Relaxed structures from a DFT study of Be on Si's site at the Si core of the 90° Shockley partial in SiC (F-43m)

They can include metastable forms and reference structures, such as a clean host or a free molecule. Learned potentials proposed many of the starting structures, and made any amorphous part.

The defect in the dipole's cell (BeC288Si287), relaxed in r2SCAN:
576
Lattice="15.0888 -15.1411 0.0158 16.9147 15.1411 -0.0209 0 0 12.3218" pbc="T T T"
C 8.442 -7.882 0.014
C 13.824 -7.882 0.006
Si 15.609 -7.254 0.006
Si 20.911 -7.256 0.004
C 15.643 -5.363 0.009
C 20.928 -5.382 0.009
Si 22.7 -4.785 0.026
Si 6.605 -4.696 0.005
Si 17.431 -4.736 0.006
C 22.752 -2.899 0.026
C 27.849 -2.913 0.006
C 12.181 -2.815 0
C 17.533 -2.846 0.005
Si 14.019 -2.194 0.005
C 14.268 -0.31 0.002
Si 6.141 0.365 0.009
C 16.27 2.212 0.002
C 27.273 2.159 0.002
C 11.077 2.362 0.01
Si 18.073 2.842 -0.003
Si 12.822 2.907 0.012
C 18.151 4.733 0.002
C 23.549 4.681 0.027
C 12.871 4.772 0.014
Si 25.352 5.332 0.002
Si 9.347 5.397 -0.002
Si 14.63 5.382 0.008
Si 19.948 5.353 0.005
C 9.343 7.251 0.005
C 14.639 7.26 0.008
C 19.966 7.252 0.001
Si 11.106 7.858 0.025
Si 16.403 7.89 0.001
Si 21.756 7.886 0.004
C 16.368 9.779 -0.006
C 21.733 9.788 -0.008
Si 12.83 10.359 0.006
Si 18.133 10.411 -0.011
Si 23.543 2.756 0.064
C 11.084 9.721 0.05
Si 24.523 -2.321 0.171
Si 10.9 0.521 0.167
C 25.057 -0.497 0.606
Si 8.81 0.515 1.21
C 26.594 -0.49 1.313
C 13.062 -12.934 1.539
Si 14.825 -12.295 1.541
C 14.745 -10.406 1.543
C 20.037 -10.367 1.53
Si 11.133 -9.801 1.549
Si 16.513 -9.772 1.543
C 11.13 -7.883 1.545
C 16.494 -7.885 1.545
C 21.777 -7.876 1.545
Si 18.266 -7.254 1.544
Si 12.929 -7.25 1.547
C 18.292 -5.371 1.546
C 7.551 -5.298 1.543
C 12.962 -5.348 1.549
Si 20.067 -4.754 1.549
Si 9.368 -4.656 1.51
Si 14.768 -4.727 1.549
C 20.146 -2.869 1.544
C 3.831 -2.815 1.547
C 9.414 -2.734 1.457
Si 16.688 -2.204 1.544
Si 11.331 -2.149 1.535
C 22.167 -0.381 1.491
C 16.921 -0.317 1.53
Si 3.503 0.344 1.546
Si 18.751 0.31 1.502
Si 30.186 0.314 1.499
C 3.271 2.228 1.523
C 18.955 2.199 1.531
C 8.454 2.332 1.491
Si 26.272 2.728 1.549
Si 20.791 2.803 1.535
Si 4.995 2.904 1.509
Si 15.422 2.851 1.547
Si 10.202 2.954 1.54
C 15.496 4.739 1.547
C 20.845 4.708 1.543
C 26.246 4.667 1.536
C 10.223 4.804 1.549
Si 6.702 5.408 1.513
Si 17.274 5.368 1.543
C 17.292 7.26 1.542
C 22.668 7.251 1.546
Si 13.75 7.877 1.55
Si 19.072 7.89 1.539
C 13.717 9.754 1.549
C 19.044 9.787 1.532
Si 15.466 10.398 1.535
Si 20.825 10.429 1.53
C 15.377 12.284 1.519
Si 17.117 12.931 1.514
C 16.909 14.823 1.497
Si 23.548 -7.288 1.556
Si 7.545 -7.231 1.556
C 23.543 -5.44 1.563
Si 25.293 -4.834 1.628
C 14.87 -2.833 1.552
Si 21.922 -2.272 1.556
Si 26.967 -2.326 1.554
Si 5.618 -2.14 1.551
C 5.339 -0.254 1.579
C 11.754 -0.299 1.603
Si 13.491 0.331 1.568
C 13.648 2.223 1.55
Si 22.653 5.328 1.566
Si 11.991 5.387 1.552
C 11.991 7.25 1.561
C 25.264 -2.99 1.717
C 24.384 2.108 1.656
Si 23.917 0.233 1.869
C 9.107 -0.275 2.921
Si 8.606 -2.099 3.025
C 29.288 -0.334 3.002
Si 21.334 0.268 3.021
Si 27.407 0.267 2.958
Si 7.582 2.958 3.021
C 15.721 -12.926 3.08
Si 17.471 -12.286 3.082
C 12.054 -10.42 3.085
C 17.4 -10.403 3.083
Si 13.838 -9.78 3.084
Si 19.155 -9.761 3.079
C 8.443 -7.885 3.093
C 13.824 -7.885 3.086
C 19.134 -7.889 3.085
Si 15.61 -7.255 3.086
Si 20.897 -7.27 3.085
Si 10.237 -7.229 3.084
C 15.643 -5.364 3.088
C 20.903 -5.414 3.09
C 10.255 -5.303 3.074
Si 22.669 -4.843 3.096
Si 12.077 -4.701 3.092
Si 17.43 -4.737 3.087
Si 6.654 -4.638 3.086
C 22.675 -3.017 3.092
C 27.852 -2.899 3.1
C 12.16 -2.803 3.106
C 17.528 -2.848 3.086
C 6.648 -2.669 3.08
Si 2.87 -2.2 3.075
Si 14.016 -2.188 3.099
Si 19.32 -2.225 3.082
C 2.627 -0.308 3.063
C 14.286 -0.305 3.124
C 19.536 -0.335 3.061
Si 0.83 0.323 3.056
Si 10.866 0.35 3.109
Si 16.093 0.324 3.094
C 11.018 2.241 3.072
C 16.281 2.212 3.085
C 21.655 2.156 3.098
C 27.249 2.165 3.061
C 5.827 2.354 3.062
Si 18.082 2.84 3.078
Si 29.039 2.821 3.055
Si 12.79 2.857 3.085
C 12.848 4.739 3.09
C 18.158 4.735 3.081
C 23.546 4.681 3.127
C 7.581 4.811 3.051
Si 25.353 5.328 3.084
Si 9.344 5.405 3.081
Si 14.618 5.365 3.087
Si 19.955 5.357 3.083
C 14.63 7.247 3.088
C 9.34 7.259 3.088
C 19.977 7.263 3.079
Si 11.109 7.851 3.106
Si 16.397 7.883 3.081
Si 21.772 7.903 3.082
C 11.092 9.704 3.132
C 16.361 9.771 3.075
C 21.764 9.827 3.071
Si 12.829 10.361 3.095
Si 18.126 10.405 3.069
C 18.029 12.295 3.057
Si 14.469 12.918 3.051
Si 6.022 0.502 3.184
Si 23.532 2.757 3.185
Si 24.356 -2.345 3.269
C 23.842 -0.512 3.733
Si 8.107 0.518 4.247
C 22.3 -0.502 4.407
C 26.737 -0.378 4.544
C 13.044 -12.937 4.618
Si 14.815 -12.3 4.621
C 14.739 -10.409 4.626
C 20.033 -10.364 4.63
Si 11.152 -9.779 4.627
Si 16.509 -9.775 4.625
C 11.14 -7.87 4.624
C 16.491 -7.888 4.628
C 21.778 -7.875 4.626
Si 18.262 -7.258 4.627
Si 23.548 -7.279 4.642
Si 7.544 -7.234 4.633
Si 12.935 -7.245 4.627
C 18.287 -5.378 4.629
C 23.545 -5.424 4.648
C 7.549 -5.304 4.627
C 12.967 -5.348 4.629
Si 20.06 -4.768 4.628
Si 9.362 -4.662 4.625
Si 14.771 -4.727 4.63
C 20.132 -2.893 4.626
C 3.807 -2.835 4.612
C 14.875 -2.838 4.635
C 9.398 -2.734 4.627
Si 21.904 -2.329 4.614
Si 26.961 -2.27 4.63
Si 5.575 -2.15 4.608
Si 16.689 -2.205 4.629
C 5.158 -0.288 4.642
C 16.922 -0.319 4.634
Si 3.419 0.334 4.62
Si 18.73 0.314 4.61
Si 30.158 0.311 4.563
C 3.258 2.227 4.612
C 13.632 2.223 4.631
C 18.942 2.203 4.622
C 8.438 2.327 4.554
Si 15.417 2.846 4.624
Si 20.771 2.817 4.623
Si 26.342 2.808 4.635
Si 4.982 2.91 4.608
Si 10.193 2.905 4.605
C 15.491 4.735 4.626
C 20.838 4.718 4.627
C 26.281 4.711 4.619
C 10.216 4.771 4.615
Si 22.646 5.338 4.647
Si 6.701 5.407 4.598
Si 11.983 5.373 4.631
Si 17.272 5.364 4.622
C 11.987 7.239 4.642
C 17.289 7.255 4.62
C 22.664 7.256 4.627
Si 13.748 7.869 4.629
Si 19.069 7.884 4.618
C 13.717 9.744 4.628
C 19.037 9.778 4.609
Si 15.463 10.396 4.614
Si 20.815 10.417 4.607
C 15.372 12.287 4.598
Si 17.112 12.93 4.593
C 16.894 14.824 4.571
Si 25.302 -4.823 4.686
C 25.279 -2.971 4.741
Si 11.287 -2.15 4.661
C 11.567 -0.266 4.715
Si 13.421 0.342 4.663
C 24.559 2.142 4.74
Si 24.99 0.26 4.952
C 7.807 -0.282 5.942
Si 8.315 -2.132 6.095
C 19.625 -0.34 6.108
C 29.367 -0.338 6.121
Si 21.507 0.259 6.051
Si 27.571 0.265 6.078
Si 6.046 0.356 6.123
C 5.881 2.249 6.127
C 21.687 2.156 6.139
Si 7.593 2.945 6.101
C 7.579 4.797 6.13
Si 18.126 10.405 6.149
C 18.03 12.296 6.138
Si 14.474 12.909 6.14
C 15.718 -12.927 6.165
Si 17.468 -12.285 6.164
C 12.057 -10.414 6.169
C 17.402 -10.4 6.167
Si 13.84 -9.777 6.168
Si 19.157 -9.751 6.166
C 8.442 -7.883 6.174
C 13.824 -7.882 6.168
C 19.142 -7.877 6.17
Si 15.609 -7.254 6.169
Si 20.911 -7.258 6.169
Si 10.239 -7.236 6.166
C 15.643 -5.364 6.171
C 20.928 -5.383 6.173
C 10.265 -5.321 6.158
Si 22.7 -4.786 6.187
Si 6.6 -4.703 6.163
Si 12.083 -4.709 6.171
Si 17.431 -4.736 6.169
C 22.752 -2.9 6.187
C 27.848 -2.914 6.167
C 6.522 -2.811 6.151
C 12.176 -2.815 6.18
C 17.533 -2.847 6.168
Si 2.873 -2.204 6.157
Si 14.016 -2.196 6.177
Si 19.332 -2.223 6.158
C 2.617 -0.313 6.17
C 14.255 -0.312 6.192
Si 0.812 0.321 6.152
Si 16.069 0.322 6.168
C 16.267 2.21 6.168
C 27.272 2.159 6.163
C 11.063 2.344 6.162
Si 18.072 2.84 6.161
Si 23.543 2.755 6.225
Si 29.049 2.831 6.151
Si 12.815 2.898 6.169
C 18.149 4.731 6.164
C 23.549 4.681 6.188
C 12.864 4.765 6.172
Si 25.352 5.33 6.163
Si 9.345 5.393 6.152
Si 14.626 5.377 6.167
Si 19.947 5.351 6.166
C 9.341 7.247 6.162
C 19.965 7.25 6.162
C 14.635 7.255 6.169
Si 11.105 7.855 6.184
Si 16.399 7.886 6.161
Si 21.754 7.882 6.164
C 11.082 9.719 6.21
C 16.363 9.774 6.155
C 21.729 9.784 6.151
Si 12.828 10.357 6.167
Si 24.523 -2.322 6.332
Si 10.87 0.501 6.311
C 25.058 -0.498 6.766
Si 8.75 0.521 7.331
C 26.594 -0.491 7.475
C 9.379 -2.709 7.636
C 8.454 2.341 7.617
C 13.06 -12.934 7.704
Si 14.823 -12.295 7.706
C 14.744 -10.406 7.707
C 20.046 -10.386 7.699
Si 11.133 -9.802 7.711
Si 16.512 -9.772 7.707
C 11.129 -7.884 7.708
C 16.494 -7.886 7.708
C 21.78 -7.889 7.707
Si 12.929 -7.251 7.71
Si 18.265 -7.255 7.709
Si 23.549 -7.293 7.717
Si 7.544 -7.235 7.715
C 18.293 -5.373 7.709
C 23.543 -5.445 7.724
C 7.545 -5.305 7.701
C 12.962 -5.35 7.713
Si 20.067 -4.756 7.711
Si 14.768 -4.729 7.712
Si 9.357 -4.649 7.677
C 20.147 -2.871 7.705
C 3.818 -2.826 7.702
C 14.87 -2.837 7.718
Si 21.922 -2.273 7.717
Si 26.967 -2.327 7.715
Si 5.601 -2.183 7.704
Si 16.688 -2.206 7.707
Si 11.302 -2.148 7.709
C 22.169 -0.382 7.652
C 5.329 -0.29 7.71
C 16.921 -0.32 7.697
Si 3.467 0.341 7.696
Si 13.442 0.333 7.749
Si 18.75 0.309 7.665
Si 30.18 0.313 7.667
C 3.282 2.225 7.687
C 13.627 2.22 7.715
C 18.954 2.197 7.693
Si 26.271 2.728 7.711
Si 15.411 2.847 7.71
Si 20.79 2.802 7.696
Si 5.014 2.886 7.663
Si 10.196 2.962 7.686
C 15.489 4.735 7.708
C 20.844 4.706 7.704
C 26.245 4.666 7.697
C 10.22 4.807 7.704
Si 22.652 5.325 7.727
Si 6.711 5.391 7.682
Si 11.988 5.387 7.711
Si 17.269 5.365 7.704
C 11.99 7.249 7.721
C 22.665 7.248 7.707
C 17.288 7.257 7.702
Si 13.748 7.875 7.71
Si 19.068 7.885 7.699
C 13.715 9.752 7.71
C 19.037 9.781 7.692
Si 15.464 10.396 7.696
Si 20.816 10.418 7.689
C 15.375 12.282 7.681
Si 17.114 12.929 7.678
C 16.899 14.822 7.672
Si 25.292 -4.836 7.789
C 11.66 -0.287 7.8
C 24.384 2.107 7.817
C 25.264 -2.992 7.877
Si 23.918 0.232 8.03
C 8.734 -0.203 9.094
Si 27.405 0.266 9.122
C 15.731 -12.927 9.243
Si 17.481 -12.286 9.245
C 12.054 -10.421 9.247
C 17.404 -10.405 9.245
Si 13.837 -9.781 9.246
Si 19.161 -9.77 9.243
C 13.824 -7.886 9.247
C 19.138 -7.896 9.246
Si 15.609 -7.256 9.248
Si 20.901 -7.278 9.247
Si 10.234 -7.227 9.244
C 15.644 -5.367 9.249
C 10.251 -5.298 9.233
Si 6.643 -4.659 9.245
Si 17.43 -4.737 9.248
C 17.531 -2.85 9.247
C 6.62 -2.713 9.233
Si 2.876 -2.206 9.24
Si 19.322 -2.225 9.242
Si 8.514 -2.075 9.2
C 2.651 -0.31 9.235
C 19.54 -0.337 9.221
C 29.285 -0.334 9.167
Si 0.837 0.323 9.224
Si 21.336 0.267 9.181
Si 5.998 0.464 9.234
C 16.274 2.21 9.245
C 27.248 2.165 9.223
C 5.891 2.284 9.216
C 10.988 2.265 9.235
Si 18.078 2.838 9.238
Si 29.038 2.821 9.217
Si 7.65 2.905 9.217
Si 12.772 2.861 9.248
C 18.154 4.732 9.241
C 7.589 4.777 9.216
Si 25.352 5.327 9.245
Si 9.346 5.4 9.246
Si 14.614 5.364 9.248
Si 19.952 5.353 9.243
C 14.629 7.247 9.249
C 9.339 7.254 9.249
C 19.973 7.259 9.239
Si 16.396 7.882 9.242
Si 21.767 7.896 9.243
C 16.362 9.771 9.236
C 21.755 9.816 9.23
Si 18.126 10.405 9.231
C 18.033 12.296 9.219
Si 14.469 12.918 9.214
C 8.441 -7.886 9.254
C 20.905 -5.419 9.25
Si 22.67 -4.846 9.257
Si 12.074 -4.7 9.253
C 22.675 -3.02 9.253
C 27.851 -2.9 9.262
C 12.15 -2.802 9.267
Si 14.008 -2.192 9.26
C 14.264 -0.308 9.282
Si 16.082 0.322 9.253
Si 10.722 0.402 9.288
C 21.655 2.155 9.259
Si 23.532 2.756 9.346
C 12.842 4.741 9.252
C 23.545 4.68 9.288
Si 11.108 7.85 9.268
C 11.092 9.703 9.293
Si 12.828 10.361 9.256
Si 24.356 -2.347 9.43
C 23.842 -0.513 9.894
C 22.301 -0.502 10.567
C 26.735 -0.379 10.706
Si 30.161 0.311 10.725
Be 8.393 0.565 10.709
C 16.903 14.824 10.734
C 13.047 -12.937 10.778
Si 14.819 -12.3 10.781
C 14.74 -10.409 10.786
C 20.05 -10.385 10.783
Si 11.151 -9.779 10.788
Si 16.51 -9.775 10.785
C 11.139 -7.871 10.783
C 16.491 -7.889 10.787
C 21.783 -7.884 10.787
Si 18.263 -7.259 10.785
Si 23.55 -7.282 10.805
Si 7.543 -7.235 10.795
Si 12.935 -7.246 10.786
C 12.968 -5.35 10.786
C 18.288 -5.379 10.788
C 23.545 -5.426 10.81
C 7.545 -5.307 10.787
Si 20.061 -4.769 10.788
Si 25.302 -4.824 10.848
Si 9.355 -4.651 10.781
Si 14.772 -4.729 10.788
C 20.133 -2.894 10.786
C 3.823 -2.826 10.776
C 14.877 -2.84 10.79
C 9.377 -2.72 10.775
Si 21.905 -2.329 10.775
Si 26.961 -2.27 10.792
Si 5.606 -2.174 10.771
Si 16.69 -2.206 10.787
Si 11.262 -2.148 10.814
C 5.324 -0.282 10.766
C 16.925 -0.32 10.786
Si 3.485 0.345 10.767
Si 13.396 0.348 10.81
Si 18.732 0.313 10.767
C 3.288 2.227 10.766
C 13.622 2.226 10.788
C 18.942 2.203 10.781
C 8.461 2.313 10.76
Si 15.412 2.847 10.783
Si 20.771 2.817 10.783
Si 26.341 2.808 10.796
Si 5.023 2.886 10.784
Si 10.178 2.922 10.787
C 15.49 4.736 10.786
C 20.837 4.718 10.788
C 26.281 4.712 10.78
C 10.224 4.787 10.784
Si 22.646 5.338 10.809
Si 6.716 5.393 10.763
Si 11.986 5.38 10.797
Si 17.272 5.364 10.782
C 11.991 7.245 10.804
C 17.29 7.257 10.781
C 22.663 7.255 10.788
Si 13.75 7.872 10.791
Si 19.07 7.885 10.779
C 13.72 9.747 10.789
C 19.041 9.782 10.771
Si 15.465 10.399 10.775
Si 20.821 10.419 10.77
C 15.376 12.289 10.759
Si 17.117 12.932 10.756
C 25.279 -2.972 10.902
C 11.497 -0.255 10.858
C 24.559 2.142 10.901
Si 24.989 0.26 11.114
C 7.861 -0.289 12.203
Si 21.507 0.259 12.211
Si 27.571 0.265 12.238
C 15.727 -12.927 12.319
Si 17.477 -12.287 12.323
C 12.058 -10.413 12.328
C 17.405 -10.401 12.322
Si 13.84 -9.777 12.328
Si 19.16 -9.752 12.319
C 19.143 -7.877 12.323
Si 10.239 -7.235 12.323
C 10.266 -5.322 12.309
Si 12.084 -4.709 12.324
C 6.533 -2.808 12.317
Si 2.892 -2.2 12.321
Si 19.332 -2.222 12.318
Si 8.323 -2.105 12.268
C 2.674 -0.308 12.313
C 19.625 -0.339 12.267
C 29.367 -0.337 12.279
Si 0.84 0.324 12.302
Si 16.075 0.324 12.315
C 21.687 2.157 12.3
C 5.897 2.253 12.31
Si 29.049 2.832 12.31
Si 7.617 2.935 12.269
C 7.584 4.798 12.306
C 18.042 12.303 12.299
Si 14.475 12.91 12.3
